{"formula": "orthorhombic LuIrGe", "sg": "Pnma", "xc": "r2SCAN", "lutetium electric field gradient (Vzz) [×10²¹ V/m²]": -9.65, "ηQ(Lu)": 0.27, "size of the Lu NMR quadrupolar coupling CQ [MHz]": 815, "highest ν_NQR(Lu) [MHz]": 173, "germanium electric field gradient (Vzz) [×10²¹ V/m²]": 4.74, "ηQ(Ge)": 0.47}
{"formula": "Li2CdSiS4", "sg": "Pmn21", "xc": "r2SCAN", "lithium electric field gradient (Vzz) [×10²¹ V/m²]": 0.043, "ηQ(Li)": 0.69, "size of the Li NMR quadrupolar coupling CQ [MHz]": 0.042, "highest ν_NQR(Li) [MHz]": 0.023, "cadmium electric field gradient (Vzz) [×10²¹ V/m²]": 2.64, "ηQ(Cd)": 0.05}
{"formula": "orthorhombic YCu2Zn10", "sg": "Fmmm", "xc": "r2SCAN", "yttrium electric field gradient (Vzz) [×10²¹ V/m²]": -2.52, "ηQ(Y)": 0.52, "copper electric field gradient (Vzz) [×10²¹ V/m²]": -1.28, "ηQ(Cu)": 0.68, "size of the Cu NMR quadrupolar coupling CQ [MHz]": 6.80, "highest ν_NQR(Cu) [MHz]": 3.66}
{"formula": "hexagonal Mg6CrN5", "sg": "P63/mcm", "xc": "r2SCAN", "magnesium electric field gradient (Vzz) [×10²¹ V/m²]": 1.74, "ηQ(Mg)": 0.45, "size of the Mg NMR quadrupolar coupling CQ [MHz]": 8.36, "highest ν_NQR(Mg) [MHz]": 2.42, "chromium electric field gradient (Vzz) [×10²¹ V/m²]": 8.48, "ηQ(Cr)": 0.77}
{"formula": "cubic ScMgRh4", "sg": "F-43m", "xc": "r2SCAN", "scandium electric field gradient (Vzz) [×10²¹ V/m²]": 0.00, "magnesium electric field gradient (Vzz) [×10²¹ V/m²]": 0.00, "rhodium electric field gradient (Vzz) [×10²¹ V/m²]": -1.14, "ηQ(Rh)": 0.00}
{"formula": "Sr3ScIrO6", "sg": "R-3c", "xc": "r2SCAN", "strontium electric field gradient (Vzz) [×10²¹ V/m²]": 4.22, "ηQ(Sr)": 0.53, "size of the Sr NMR quadrupolar coupling CQ [MHz]": 31.1, "highest ν_NQR(Sr) [MHz]": 5.07, "scandium electric field gradient (Vzz) [×10²¹ V/m²]": -5.64, "ηQ(Sc)": 0.00}
{"formula": "triclinic C13H9Cl2N5OS2", "sg": "P-1", "xc": "r²SCAN+rVV10", "oxygen electric field gradient (Vzz) [×10²¹ V/m²]": -17.7, "ηQ(O)": 0.32, "size of the O NMR quadrupolar coupling CQ [MHz]": 11.0, "highest ν_NQR(O) [MHz]": 3.23}
{"formula": "hexagonal BaPtBi", "sg": "P-6m2", "xc": "r²SCAN+rVV10", "barium electric field gradient (Vzz) [×10²¹ V/m²]": -4.51, "ηQ(Ba)": 0.00, "size of the Ba NMR quadrupolar coupling CQ [MHz]": 25.7, "highest ν_NQR(Ba) [MHz]": 12.9, "bismuth electric field gradient (Vzz) [×10²¹ V/m²]": -26.2, "ηQ(Bi)": 0.00}
{"formula": "monoclinic Rb2BaHgCl6", "sg": "P21/c", "xc": "r²SCAN+rVV10", "rubidium electric field gradient (Vzz) [×10²¹ V/m²]": -2.16, "ηQ(Rb)": 0.31, "size of the Rb NMR quadrupolar coupling CQ [MHz]": 6.97, "highest ν_NQR(Rb) [MHz]": 3.54, "barium electric field gradient (Vzz) [×10²¹ V/m²]": 1.32, "ηQ(Ba)": 0.83}
{"formula": "tetragonal TaPd4Au4", "sg": "I4/mmm", "xc": "r2SCAN", "tantalum electric field gradient (Vzz) [×10²¹ V/m²]": -3.35, "ηQ(Ta)": 0.00, "size of the Ta NMR quadrupolar coupling CQ [MHz]": 257, "highest ν_NQR(Ta) [MHz]": 55.0, "palladium electric field gradient (Vzz) [×10²¹ V/m²]": -7.09, "ηQ(Pd)": 0.40}
{"formula": "monoclinic SrSn5Cl12", "sg": "C2/m", "xc": "r²SCAN+rVV10", "strontium electric field gradient (Vzz) [×10²¹ V/m²]": 4.43, "ηQ(Sr)": 0.01, "size of the Sr NMR quadrupolar coupling CQ [MHz]": 32.7, "highest ν_NQR(Sr) [MHz]": 5.45}
{"formula": "KCdSbCl6", "sg": "P312", "xc": "r²SCAN+rVV10", "antimony electric field gradient (Vzz) [×10²¹ V/m²]": 0.58, "ηQ(Sb)": 0.00, "size of the Sb NMR quadrupolar coupling CQ [MHz]": 7.56, "highest ν_NQR(Sb) [MHz]": 2.27, "chlorine electric field gradient (Vzz) [×10²¹ V/m²]": -8.98, "ηQ(Cl)": 0.80}